## AlGaPBi (space group Cc)
HSE06 results
atomic volume: 25.4 Å³ per atom

## NaAl₂S₃I (space group Cm), (001)-plane biaxial strain: -0.75%
mBEEF results
remark: doubtful: the cell may not be fully relaxed
atomic volume: 26.4 Å³ per atom